r2SCAN with semicore states run on low-density non-crystalline InGaZnO4 (mass density 4.75 g/cm³), O atom (bonded to 2 In and 2 Zn at 1.99 to 2.18 Å), quenched, defect-free, sample ID 7 (remark: such values missed their lab check; a learned potential made the glass) finished: quadrupole coupling C_Q of ¹⁷O = 2.63 MHz